r2SCAN+rVV10 run on ZnSbBr4 in P-42c, #112 finished: density = 4.49 g cm⁻³, energy relative to the most stable decomposition products = 49 meV per atom, E_coh per atom = 2.49 eV per atom, DOS(E_F) = 0.05 per eV per atom
DFT-r2SCAN run on zinc beryllium telluride ZnBe3Te4 in P-43m, #215 finished: density = 5.19 g cm⁻³, energy relative to the most stable decomposition products = 17 meV per atom, E_coh per atom = 3.22 eV per atom
DFT-r2SCAN run on zinc gallium phosphide ZnGa2P4 in C2221, #20 finished: density = 3.81 g cm⁻³, energy relative to the most stable decomposition products = 130 meV per atom, E_coh per atom = 3.27 eV per atom
DFT-r2SCAN run on Gd3NF6 in Imm2, #44 finished: density = 7.52 g cm⁻³, energy relative to the most stable decomposition products = 98 meV per atom, E_coh per atom = 6.01 eV per atom
optB86b-vdW run on TiGeTe in P4/nmm, #129 finished: density = 7.11 g cm⁻³, DOS(E_F) = 0.32 per eV per atom
DFT-r2SCAN run on LiAgGe2Te3 in Cm, #8 finished: density = 5.80 g cm⁻³, energy relative to the most stable decomposition products = 76 meV per atom, E_coh per atom = 2.96 eV per atom
DFT-r2SCAN run on SnWO4 in Pnna finished: density = 7.36 g cm⁻³, energy relative to the most stable decomposition products = 2 meV per atom, E_coh per atom = 5.79 eV per atom
DFT-PBEsol run on calcium nickel germanide CaNiGe in Pnma, #62 finished: density = 5.46 g cm⁻³, DOS(E_F) = 0.64 per eV per atom